Simulation summary

With r2SCAN+U, we obtain for Co3B7O13Br in No. 22 an electrons per atom (filled shells, Co 3d) of 7.2, a band centre from the valence band top (filled shells, Co 3d) of -2.48 eV, an electrons per atom (filled shells, B 2p) of 1.1, a band centre from the valence band top (filled shells, B 2p) of -6.05 eV, an electrons per atom (filled shells, O 2p) of 5.0 and a band centre from the valence band top (filled shells, O 2p) of -3.88 eV.
With r2SCAN, we obtain for ZrNiZnIn in F-43m a formation energy of -0.33 eV per atom.
With r2SCAN, we obtain for K3Hg2 in No. 71 a daylight through a 10 nm film of 82 %, a width of hyperbolic range of 0.00 eV and a mean interband ε2 from 800 to 2500 nm of 17.
Calculations on CuMn2(PO4)3 in P-1 with r2SCAN+U yield a calculated least direct gap of 0.99 eV.
With r2SCAN+rVV10, we obtain for Tl2In3Br5 in No. 12 an electron density of states mass of 0.62 m_e, an effective density of conduction states at 300 K of 1.2e+19 per cm³, a distance to the next conduction band of 1.13 eV, a hole mass of 0.37 m_e, a hole density of states mass of 0.69 m_e and an effective density of valence states at 300 K of 1.4e+19 per cm³.
With r2SCAN+rVV10 shifted to the HSE06 gap, we obtain for NaCaScBr6 in P-31c a refractive index at long wavelengths of 1.83, an electronic permittivity of 3.35, a refractive index at 589 nm of 1.88, a birefringence at long wavelengths of 0.012, a birefringence at 589 nm of 0.012 and a Abbe number of 25.
Calculations on La2YAu2 in No. 127 with r2SCAN yield a permittivity at 633 nm (ε1) of -9.0 and a permittivity at 633 nm (ε2) of 11.
With r2SCAN, we obtain for YAu2Al3 in No. 191 a mean Bader basin volume (Y) of 16.5 Å³, a mean Bader basin volume (Au) of 29.3 Å³ and a mean Bader basin volume (Al) of 12.1 Å³.
With r2SCAN+rVV10 shifted to the HSE06 gap, we obtain for Fr2CoS2 in Ibam a refractive index at 589 nm (along a) of 2.06, a refractive index at 589 nm (along b) of 2.06 and a refractive index at 589 nm (along c) of 2.25.
Calculations on LaY4Rh5 in P4/mmm with r2SCAN yield a wavelength (dip in reflectance) of 480 nm and a reflectance (dip in reflectance) of 38 %.
Calculations on Ba8As5H in No. 82 with r2SCAN+rVV10 yield a distance to the next valence band of 0.00 eV.
Calculations on Pt3Cu12Au in No. 123 with r2SCAN yield a resistivity times mean free path along worst axis of 11.7 ×10⁻¹⁶ Ω m².
Calculations on NaZnAsSe3 in No. 11 with r2SCAN+rVV10 yield an energy above hull of 76 meV/atom, a cohesive energy of 2.96 eV/atom and a density of 4.59 g/cm³.
Calculations on CaZn2GaAl in No. 44 with r2SCAN yield an absorption of a small sphere in water (400 to 700 nm) of 13 μm²/μm³ and an absorption of a small sphere in water (700 to 1350 nm) of 7.8 μm²/μm³.
Calculations on FeSc(AsO4)2 in I-4m2 with r2SCAN+U yield a mean Bader basin volume (Fe) of 7.7 Å³, a mean Bader basin volume (Sc) of 8.1 Å³, a mean Bader basin volume (As) of 7.6 Å³ and a mean Bader basin volume (O) of 12.9 Å³.
With r2SCAN+U, we obtain for MgV2O2F6 in No. 1 an electron effective mass of 3.60 electron masses.